Calculations on the gas-phase reaction Mo(CO)5(SMe2) → Mo(CO)4(SMe2) + CO with a collision-limit estimate on ωB97M(2)//PBE0-D3(BJ) (remark: not checked against measurements) yield a log10 of the upper limit to the high-pressure-limit rate constant (s⁻¹) at 200 °C of 1.0, a log10 of the upper limit to the high-pressure-limit rate constant (s⁻¹) at 300 °C of 4.0 and a log10 of the upper limit to the high-pressure-limit rate constant (s⁻¹) at 400 °C of 6.0.